{"compound": "zinc-blende GaSb", "space_group": "F-43m", "system": "+3% biaxial strain in the (110) plane, other dimensions held", "method": "DFT (r2SCAN)", "elastic strain energy [meV per atom]": 19.75, "average of the two in-plane principal stresses (tension taken as positive) [GPa]": 3.387}
{"compound": "Li2BaSe2", "space_group": "I4/mmm", "method": "DFT (r2SCAN)", "formation energy per atom [eV per atom]": -1.80}